formula; space group; method; mobility of electrons at 900 K by AMSET [cm²/(V s)]; peak power factor with electrons at 900 K by AMSET [μW/(cm K²)]; Seebeck coefficient with 10¹⁹ electrons per cm³ at 900 K by AMSET [μV/K]; peak figure of merit with electrons at 900 K for an assumed lattice; mobility of electrons at 900 K by AMSET along the second-best axis [cm²/(V s)]; rate at which polar phonons scatter electrons in the pure crystal at 900 K [per ps]
rock-salt magnesium sulfide; Fm-3m, cubic; AMSET without the carriers' screening of phonons (r²SCAN's bands fitted to HSE06's, with spin-orbit coupling); 12; 8.7; -388; 0.51; 12; 380.8